crystal & case & functional & remark & excess specific resistance relative to the clean boundary [fΩ m²] & areal resistance [fΩ m²] & ⟨R⟩, average electron reflection probability [%] & area-normalized Landauer conductance [×10¹⁵ S/m²] \\
\hline
(101)-twinned MnP-type NiSi with Si replaced by Co at the twin boundary & with 1.98 solute atoms per square nanometre & PBEsol + Landauer transport & the same calculation in r2SCAN missed its lab check on pure metals' clean boundaries; a lower structure may exist; what a magnetic solute adds depends strongly on the functional; may not be converged & 1.26 & 2.87 & 64.5 & 0.2246 \\
C-doped Σ11(332)[1-10] symmetric tilt grain boundary in bcc W & interstitial solute, areal density 1.06 nm⁻² & r2SCAN + Landauer transport & this method missed its lab check on pure metals' clean boundaries; the functionals differ widely on the added resistance; may not be converged & -0.070 & 1.67 & 58.4 & 0.3490 \\
W-decorated Σ9 (221)[1-10] symmetric tilt grain boundary in fcc Ir & on Ir sites, solute coverage 4.51 atoms/nm² & LAK + Landauer transport & the same calculation in r2SCAN missed its lab check on pure metals' clean boundaries; may not be converged & 0.277 & 0.951 & 64.7 & 0.6799 \\
Al_Si at the Σ9 (221)[1-10] STGB in fluorite-type CoSi2 & with 0.79 solute atoms per square nanometre & PBEsol + Landauer transport & the same calculation in r2SCAN missed its lab check on pure metals' clean boundaries; may not be converged & -0.080 & 1.81 & 59.8 & 0.3299 \\
Ag-doped Σ11(332)[1-10] symmetric tilt grain boundary in bcc Mo & on Mo sites, solute coverage 1.07 atoms/nm² & LAK + Landauer transport & the same calculation in r2SCAN missed its lab check on pure metals' clean boundaries; may not be converged & -0.058 & 0.899 & 51.0 & 0.5672 \\
Ni at the Σ19 (331) symmetric tilt grain boundary about [1-10] in fcc Cu & on Cu sites, solute coverage 0.9 atoms/nm² & PBEsol + Landauer transport & the same calculation in r2SCAN missed its lab check on pure metals' clean boundaries; the solute hardly binds there; the solute's site lies off the boundary plane; may not be converged & 0.008 & 0.260 & 23.1 & 0.8896 \\
Mo on the Al site at the Σ5 (310)[001] symmetric tilt grain boundary of L1_2 Al3Sc & with 0.95 solute atoms per square nanometre & r2SCAN + Landauer transport & this method missed its lab check on pure metals' clean boundaries; may not be converged & 0.11 & 1.90 & 52.4 & 0.2752 \\
Ti-doped Σ5 (001) twist grain boundary of fcc Al & on Al sites, solute coverage 2.51 atoms/nm² & LAK + Landauer transport & the same calculation in r2SCAN missed its lab check on pure metals' clean boundaries; may not be converged & 0.291 & 0.594 & 46.0 & 0.7754 \\
Mn substituting for Al at the Σ5 (210)[001] symmetric tilt grain boundary in CsCl-type NiAl & 5.45 solute atoms per nm² & r2SCAN + Landauer transport & this method missed its lab check on pure metals' clean boundaries; what a magnetic solute adds depends strongly on the functional; may not be converged & 0.272 & 1.09 & 52.6 & 0.4827 \\
intergranular F in hcp Ru (Σ7 (0001) twist boundary) & on Ru sites, solute coverage 2.26 atoms/nm² & PBEsol + Landauer transport & the same calculation in r2SCAN missed its lab check on pure metals' clean boundaries; the solute changed the boundary's structure; may not be converged & 0.061 & 0.686 & 53.5 & 0.7796 \\
Ni substituting for Al at the (211) twin boundary in θ-CuAl2 & 1.36 solute atoms per nm² & r2SCAN + Landauer transport & this method missed its lab check on pure metals' clean boundaries; may include another fault beside the boundary; may not be converged & 0.044 & 0.958 & 47.7 & 0.4977 \\
Zn on Ti sites of the (113) twin boundary in the C54 polymorph of TiSi2 & 2.79 solutes/nm², a < b < c setting & LAK + Landauer transport & the same calculation in r2SCAN missed its lab check on pure metals' clean boundaries; may not be converged & 0.21 & 1.87 & 53.0 & 0.2838 \\
Σ3 (111) symmetric tilt grain boundary about the [1-10] axis in CsCl-type RuAl, with Ti substituting for Al & with 3.24 solute atoms per square nanometre & LAK + Landauer transport & the same calculation in r2SCAN missed its lab check on pure metals' clean boundaries; the solute hardly binds there; the solute's site lies off the boundary plane; may not be converged & -0.020 & 1.51 & 67.7 & 0.4493 \\
Mo impurity in the coherent twin boundary (Σ3 [1-10](111) symmetric tilt) of FCC Rh & on Rh sites, solute coverage 1.33 atoms/nm² & LAK + Landauer transport & the same calculation in r2SCAN missed its lab check on pure metals' clean boundaries; may not be converged & 0.0581 & 0.125 & 21.9 & 1.748 \\